[PBEsol+D3] Sr4Bi2O (I4/mmm): cell volume per atom = 30.0 Å³/atom
[GAM] MgZn2Te3 (P3m1): cell volume per atom = 32.8 Å³/atom
[MACE-MPA-0 (machine-learned potential)] Sr2AlNbO6 (Fm-3m): cell volume per atom = 12.2 Å³/atom
[LDA] SbN2S2 (C2/m): cell volume per atom = 21.3 Å³/atom
[r2SCAN] BaAg3Ga intermetallic (#107): cell volume per atom = 24.1 Å³/atom
[BLYP] ilmenite-type CuO3V (#148): cell volume per atom = 10.8 Å³/atom
[PET-MAD-S 1.6 (machine-learned potential)] In6PAs2Sb3 (P3m1): cell volume per atom = 31.1 Å³/atom
[rVV10] ZrPt2SSe5 (P3m1), +2.25% uniaxial strain along [0001]: cell volume per atom = 23.1 Å³/atom